Computed values

r2SCAN+rVV10 predicts that a Mg atom (in C5H5Mg; bonded to 5 C, and to 3 Co of the surface) of reacted MgCp2 (split into C5H5Mg (on Co) and C5H5 (on Co)) on Co(0001) (clean surface) (adsorbate coverage of 1.19 per nm²) (remark: other products may be lower) has a bond length d(Mg-C) of 2.34 Å, a d_min(Mg_ads–Co_surf) of 2.63 Å, a longest adsorbate–surface Mg–Co bond of 2.89 Å and a z coordinate relative to the highest non-hydrogen atom of the slab without adsorbate of 2.3 Å.